First-principles data

Calculations on CaSc6Se8 (Fm-3m, #225) with r2SCAN meta-GGA yield an elastic constant (C11) of 173 GPa, an elastic constant (C12) of 26.7 GPa and an elastic constant (C44) of 38.8 GPa. Calculations on CaF12P2 (P-4m2, #115) with r2SCAN+rVV10 yield an electron density of states mass of 0.65 m_e, an effective density of conduction states at 300 K of 1.3e+19 per cm³, a distance to the next conduction band of 0.43 eV, a hole mass of 6.0 m_e, a hole density of states mass of 8.9 m_e and an effective density of valence states at 300 K of 6.7e+20 per cm³. With HSE06 hybrid DFT, we obtain for CrNiO9P2Zn (Pnma, #62) a calculated band gap of 2.46 eV. Calculations on Au6GaGe (P-1) with r2SCAN meta-GGA yield a colour CIELAB (L*) of 85, a colour CIELAB (a*) of 0.00, a colour CIELAB (b*) of 2 and a colour CIELAB (C*) of 2.